Calculated properties

HgTi2C in R-3m, no. 166 | SCAN (remark: doubtful: it includes the strain energy of another functional's geometry) | energy of formation -0.8 eV per atom